Computed values

Compound, System, Theory, Remark, Result
clean W(110), "MoCl5 adsorbed on a full inhibitor layer of 1,3-diisopropylimidazol-2-ylidene (bound by IiPr → C9H15N2* + ½ H2; 1.3 per nm²), surface cell area 1.48 nm², p = 10 Pa", transition-state theory on rev-vdW-DF2//r2SCAN+rVV10, "not checked against measurements; the inhibitors move aside, over an unknown barrier; with estimated vibrations", "log10 of the equilibrium fractional coverage by the intact molecule at 400 °C, ignoring reactions 0.0"
a-Si3N4 with an areal density of 4.3 per nm² for NH2 and 4.3 per nm² for NH, "tricarbonyl(trimethylenemethane)ruthenium adsorbed on a full inhibitor layer of HCOOH (bound by HCOOH + NH2* → CHO2* + NH3; 4.3 per nm²), A = 1.16 nm² per cell", ωB97M-V//r2SCAN+rVV10, not checked against measurements; one patch of a glass that a learned potential made; the slab has a lower form, molecular ΔE_ads (negative for binding) -0.67 eV
Si(100)-(2×1):H surface (one H per dimer atom) after substitution of F for H at 0.8 sites/nm², "recoil ejection of F from the surface, PKA: outermost F with 1 F–Si bond to the surface, E_PKA = 6.766 eV, direction: outward normal, cell: 1.18 nm², temperature: 0 K, one trajectory", r2SCAN molecular dynamics, -, strongest attractive force pulling the fluorine atom back towards the surface 3.82 eV/Å; F height change z − z0 at the peak restoring force 0.45 Å; emission angle with respect to the normal at the moment the fluorine escapes the surface 16 deg; lateral kinetic energy of the F atom as it clears the surface 0.07 eV; instantaneous kinetic energy of the substrate atoms as the F breaks clear 0.30 eV; largest slab-atom displacement at the moment the ejected F comes clear 0.43 Å
Ir(111)-(2×2) with 0.25 ML of O in fcc sites, "surface Ir atom (bonded to 9 Ir, and to S of the adsorbate; 1.1 Å below the adsorbate-free surface's top heavy atom) beside intact adsorbed BuSH, θ = 0.98 nm⁻²", r2SCAN+rVV10, -, d_min(Ir–Ir) 2.72 Å; max. Ir-Ir bond distance 2.78 Å; Ir–S bond length to the adsorbate 2.33 Å